Computed values

r2SCAN predicts that tetragonal Ba3Cu2O4F2 (I4/mmm, #139) (remark: without LO-TO splitting) has a highest phonon wavenumber at q = 0 (without LO–TO splitting) of 488 cm^-1.

r2SCAN predicts that Cu5Si (P-62m) has a room-temperature resistivity of 6.8 μΩ·cm.